First-principles data

Crystal  Space group  Case  Theory  Result
Nb3CoAl3Si2  P-62m, No. 189  -  r2SCAN meta-GGA  absorption of a small sphere in water (400 to 700 nm) 13 μm²/μm³; absorption of a small sphere in water (700 to 1350 nm) 3.5 μm²/μm³
NpFeC2  Amm2, No. 38  neptunium-237 Mössbauer spectra  r2SCAN meta-GGA  isomer shift against NpAl2 (Np) 7 mm/s
La3GdZr4O14  R-3m, No. 166  -  r2SCAN meta-GGA  nearest neighbours (Zr–O) 2.10 Å; nearest neighbours (Gd–O) 2.25 Å; nearest neighbours (La–O) 2.36 Å
Sc6NiGa5  Cmmm  -  r2SCAN meta-GGA  nearest neighbours (Sc–Ni) 2.81 Å; nearest neighbours (Sc–Ga) 2.82 Å
Ag2ICl2  Immm, No. 71  -  r2SCAN+rVV10  mean Bader basin volume (Ag) 18.1 Å³; mean Bader basin volume (I) 37.8 Å³; mean Bader basin volume (Cl) 27.7 Å³
Y2Mn17C3  R3, No. 146  -  r2SCAN meta-GGA  formation energy -0.09 eV/atom
Zr10MnBi5  I422, No. 97  -  r2SCAN meta-GGA  electrons per atom (filled shells, Zr 4d) 3.2; band centre from the Fermi level (filled shells, Zr 4d) -1.63 eV; electrons per atom (filled shells, Mn 3d) 5.5; band centre from the Fermi level (filled shells, Mn 3d) -2.95 eV; electrons per atom (filled shells, Bi 6s) 1.6; band centre from the Fermi level (filled shells, Bi 6s) -11.85 eV
Ir3PdSn4  P2/m, No. 10  -  r2SCAN meta-GGA  interband ε2 (3 eV) 8.6; interband ε2 (5 eV) 10
PdSiTe4  C2/m, No. 12  -  r2SCAN+rVV10  states at the Fermi level per eV per atom of its element (Pd 4d) 0.16; states at the Fermi level per eV per atom of its element (Si 3p) 0.032; states at the Fermi level per eV per atom of its element (Te 5s) 0.007; states at the Fermi level per eV per atom of its element (Te 5p) 0.17
Hf2V3Al  R-3m, No. 166  -  r2SCAN meta-GGA  volume 17.0 Å³/atom
MgCu2Ga  P6_3/mmc, No. 194  -  r2SCAN meta-GGA  permittivity at 633 nm (ε1) -3.0; permittivity at 633 nm (ε2) 23
La6MgZn5  Immm, No. 71  -  r2SCAN meta-GGA  resistivity times mean free path along worst axis 20.2 ×10⁻¹⁶ Ω m²
RbPbBr3  Pnma, No. 62  -  r2SCAN+rVV10  electron mass (along b) 0.28 m_e; electron mass (along a) 0.93 m_e; electron mass (along c) 11 m_e
Tl2Cu3RhF12  C2/m, No. 12  -  HSE06 hybrid DFT  theoretical band gap 1.57 eV
CaCoRuB2  I-4m2, No. 119  -  r2SCAN meta-GGA  plasma frequency 4.05 eV; rms Fermi velocity 4.11 ×10⁵ m/s; resistivity times mean free path 12.6 ×10⁻¹⁶ Ω m²; lowest plasma frequency 2.73 eV; highest plasma frequency 4.57 eV; resistivity times mean free path along best axis 9.81 ×10⁻¹⁶ Ω m²
LaY4Cu5  P4/mmm, No. 123  -  r2SCAN meta-GGA  colour CIELAB (L*) 70; colour CIELAB (a*) 7; colour CIELAB (b*) 1; colour CIELAB (C*) 7
C5H12N8O8  I-4, No. 82  -  r2SCAN+rVV10  electron density of states mass 4.5 m_e; effective density of conduction states at 300 K 2.4e+20 per cm³; distance to the next conduction band 0.15 eV; hole mass 6.4 m_e; hole density of states mass 10 m_e; effective density of valence states at 300 K 8.4e+20 per cm³
CaV3O7  Pnma, No. 62  -  HSE06 hybrid DFT  theoretical least direct gap 3.96 eV
KNa2CuBr4  Cmcm, No. 63  -  HSE06 hybrid DFT  theoretical least direct gap 3.92 eV; theoretical band gap with spin-orbit coupling 3.90 eV
Y6As3P2Te  C2/m  -  r2SCAN meta-GGA  permittivity at 633 nm (ε1) 11; permittivity at 633 nm (ε2) 7.4
AcRhBr  R-3m, No. 166  -  r2SCAN+rVV10  states at Fermi level with spin-orbit coupling 0.23 per eV per atom
SrNi2Al  P6_3/mmc, No. 194  -  r2SCAN meta-GGA  resistivity times mean free path along worst axis 48.9 ×10⁻¹⁶ Ω m²
SrMgCuSi2  I-4m2, No. 119  -  r2SCAN meta-GGA  shear modulus 51.2 GPa; Young's modulus 123 GPa; Poisson ratio 0.20; density 3.91 g/cm³; hydrostatic bulk modulus 69.2 GPa; universal anisotropy index 0.10
AcCrO4Br  C2/m, No. 12  -  r2SCAN meta-GGA  mean Bader basin volume (Cr) 7.2 Å³; mean Bader basin volume (Ac) 22.5 Å³; mean Bader basin volume (Br) 38.3 Å³; mean Bader basin volume (O) 17.2 Å³